Calculated properties

wurtzite CdTe in P63mc, P substituting for Te, 1 in 18 | r2SCAN meta-GGA | cell length a: 4.599 angstrom | lattice constant c: 7.558 angstrom | doped-site bond distance d_avg, averaged over the 4 nearest neighbours: 2.516 angstrom | volume change per atom: -1.927 %
ZnSnO3 (zinc metastannate) in C2/m, #12 | MACE-MPA-0 (machine-learned potential) | minimum optical phonon frequency ω_min at the Γ point (imaginary modes negative): 71.80 cm⁻¹
Al1 As4 Ga3 In4 P4 in P1, #1 | PET-OMat-S (machine-learned potential) | isotropic aggregate VP: 4.768 km s⁻¹ | transverse elastic wave velocity in the polycrystal: 2.714 km s⁻¹ | θD from the mean sound velocity: 307.2 K
Ge1 S1 Se5 Sn2 in P1, #1, neutral selenium-on-germanium antisite defect (Se_Ge), 36-atom supercell, referenced to the pure elements | PBE+D3(BJ) | defect formation enthalpy ΔHf: 0.82 eV